DFT results

## ordered AcAs0.25P0.75 [Pm-3m, #221], (210) surface plane
r2SCAN results
specific surface energy: 0.94 J m-2

## orthorhombic dysprosium aluminate, (112) surface plane
r2SCAN results
specific surface energy: 1.70 J m-2

## LaInPb5 [Cm, #8], (112) surface plane
r2SCAN results
specific surface energy: 0.46 J m-2

## Ac3Mg3Ni2Zn [P-62m, #189], (10-11) surface plane, without spin polarization
PBEsol results
specific surface energy: 0.92 J m-2

## CsWS3 [C2/m, #12], (11-1) surface plane
r²SCAN+rVV10 results
specific surface energy: 0.23 J m-2

## Rb2CeS3 [C2/m, #12], (131) surface plane
r²SCAN+rVV10 results
specific surface energy: 0.40 J m-2

## NiCu4Ge [P4/nmm], (001) surface
r2SCAN results
specific surface energy: 1.34 J m-2

## NaAlSnP2 [R3m, #160], (10-11) surface plane
r²SCAN+rVV10 results
remark: may be polar
specific surface energy: 0.84 J m-2